Ta3WC4 (C2/m), C2/m order with 46% unlike pairs
functional: PBEsol
remark: doubtful: it includes the strain energy of another functional's geometry
energy relative to the C2/m order with 42% unlike pairs: -0.683 meV/atom